DFT results

compound  space group  theory  remark  formation energy from the elements [eV per atom]
intermetallic MgY₂NiLi  Cmmm, No. 65  DFT-PBEsol  -  -0.18
calcium titanium oxide CaTi₄O₈  R-3m, No. 166  MACE-MPA-0 (machine-learned potential)  -  -3.13
calcium yttrium gallium oxide CaYGaO₄  I4mm, No. 107  DFT-PBEsol  doubtful: it includes the strain energy of another functional's geometry  -2.89
SiGe  P6₃/mmc, No. 194  DFT-PBEsol  doubtful: it includes the strain energy of another functional's geometry  0.28
barium strontium silicide Ba₃SrSi₈  R32, No. 155  PW91  doubtful: it includes the strain energy of another functional's geometry  -0.35
rubidium nickel vanadium fluoride RbNiVF₆  Imma, No. 74  PBE+U  -  -2.94
Y6GaAlN8  C2/m  RPBE  doubtful: it includes the strain energy of another functional's geometry  -1.36
indium gallium antimonide In₅Ga₂Sb₇  R3m, No. 160  MACE-MPA-0 (machine-learned potential)  -  -0.12
cesium chromium chloride Cs₂CrCl₄  I4/mmm, No. 139  DFT-PBE  doubtful: it includes the strain energy of another functional's geometry  -1.59
tin zinc oxide Sn₃Zn₂O₅  R-3m, No. 166  r2SCAN+rVV10  -  -1.01
Sr4CoTaO8  Cmmm  PBE+U  -  -2.99
NaMnAsO4  Pnma  DFT (LDA)  not the ground state; doubtful: it includes the strain energy of another functional's geometry  -1.66